{"compound": "monoclinic AgO", "method": "r2SCANh", "formation energy [eV/atom]": -0.08, "experiment": "formation enthalpy -5.8 kcal/mol for Ag2O2 (298 K)"}
{"compound": "LaAgTi2O6", "space_group": "P4/mmm", "method": "hybrid DFT (HSE06)", "net magnetic moment [μB/atom]": 0.00}